DFT results

formula & symmetry & functional & mixing energy relative to KAuS and KAuSe in the Pnma structure [meV per atom] \\
\hline
K4Au4SeS3 & Pm & r²SCAN+SOC & 1.302 \\